Calculated properties

Within PBEsol on HSE06 geometries, an N vacancy (charge +3; 6.1 Å into the Al0.25Ga0.75N from the interface at the Ga face (0001) of GaN; nearest its centre are Ga at 2.4 Å, Ga at 2.4 Å and Ga at 2.4 Å) in a stack of epitaxial Al0.25Ga0.75N constrained to the in-plane lattice of its GaN(0001) substrate (remark: atoms' shifts narrowly missed their lab check; one small model of the interface; the alloy is an ordered stand-in) is found to have an initial-state ΔBE(Ga 2p) due to the defect (avg. of 3 atoms, 2.4 Å from defect center) of 1.91 eV, a change in initial-state Al 2p binding energy caused by the defect at one atom 2.7 Å from its centre of 1.44 eV, an initial-state ΔBE(N 1s) due to the defect (avg. of 3 atoms, 3.1 Å from defect center) of 0.90 eV, a defect-induced N 1s core-level binding energy shift (initial-state approximation, mean of 6 atoms at 3.2 Å from the defect centre, lower-valued of 2 groups there) of 1.22 eV, a defect-induced ΔEB(N 1s) (initial state, averaged over 3 atoms 3.2 Å from the defect center, higher of 2 distinct values there) of 1.29 eV and a change in initial-state Al 2p binding energy caused by the defect at one atom 3.2 Å from its centre of 1.18 eV.